Computed values

Hf0.8Si0.2O1.45N0.36 gate dielectric on 1L MoTe2
functional: r2SCAN meta-GGA
remark: a learned potential made the glass; this method failed its lab check
insulator density: 7.670 g/cc
ε_∞ of the gate dielectric: 4.077